V_Sr^× in SrHgSn (Cmc21) (vs. pure elements, 24 atoms/cell) was studied in vdW-DF3-opt1 (remark: doubtful: it includes the strain energy of another functional's geometry), where its defect formation energy equals 2.52 eV.

Within SCAN+rVV10, Au_S^× in AuCoS2 (P2/c) (vs. pure elements, 32 atoms/cell) (remark: doubtful: it includes the strain energy of another functional's geometry) is found to have a defect formation energy of 2.35 eV.

Al_Cr^× in V3Cr2Al2 (R-3m) (vs. pure elements, 28 atoms/cell) was studied in rVV10 (remark: doubtful: it includes the strain energy of another functional's geometry), where its defect formation energy equals -0.18 eV.

N_i^× in TiW3N4 (Imm2) (vs. pure elements, 32 atoms/cell) was studied in HSE06 (remark: doubtful: it includes the strain energy of another functional's geometry), where its defect formation energy equals 3.99 eV.